Computed values

Task: estimate the r²SCAN+rVV10 result for Ti2MnO4F3 (Pmmm).
Answer: largest atomic moment 3.15 μB, magnetisation 0.39 T, size of the spin polarisation at Fermi level 76 % and lead of parallel spins over the best other order 5 meV per magnetic atom

Q: What does r2SCAN give for davemaoite (CaSiO3) (Pm-3m)?
A: The net moment is 0.00 μB per atom.